{"formula": "amorphous Al2O3 with 7.2 OH groups/nm²", "case": "surface Al atom (bonded to 5 O, and to O of the adsorbate; 1.9 Å below the adsorbate-free surface's top heavy atom) beside intact adsorbed EtCOOH, coverage 0.90 per nm²", "xc": "HSE06 ΔSCF on r2SCAN+rVV10 geometries", "remark": "one small patch, and a learned potential made the glass; the surface is metastable, as it has a lower form", "ΔBE(Al 2p3/2) vs. the substrate peak [eV]": 0.70}